Simulation summary

Crystal & System & Functional & Remark & Result \\
\hline
BaZrO3 perovskite with combined La_Ba and K_Ba substitution (1 and 1 per 8 f.u.) & minimum-energy configuration among those sampled, fully optimized, P-4m2 symmetry, a ≤ b ≤ c in pseudocubic notation & DFT-PBEsol & the same calculation in r2SCAN+rVV10 missed its lab check & soft-mode frequency along a 64 cm-1; soft-mode frequency along b 64 cm-1; soft-mode frequency along c 60 cm-1; soft-mode share of the ionic permittivity along a 0.14; soft-mode share of the ionic permittivity along b 0.14; soft-mode share of the ionic permittivity along c 0.20 \\
α-aluminum oxide & carbon replacing aluminum adjacent to germanium replacing aluminum (CAl–GeAl), q = +1, S = 1/2, approximately C3 symmetry & DFT-HSE06 & - & net spin on all the Al atoms 0.05 electrons; net spin on all the C atoms 0.68 electrons; net spin on all the Ge atoms 0.00 electrons; net spin on all the O atoms 0.28 electrons \\